Computed values

Cl diffusion along the Σ11 (113)[1-10] symmetric tilt grain boundary in bcc Mo / RPBE (remark: the same calculation in r2SCAN missed its lab check) / migration activation energy E_m of interstitial(cy) Cl parallel to [1-10] 0.87 eV / migration activation energy E_m of interstitial(cy) Cl parallel to [33-2] 3.36 eV